Calculated properties

LDA gives Si13C14P [R3] (compare: mixture) a V_LDA of 10.04 A^3/atom and an E_f (LDA) of -0.239 eV per atom.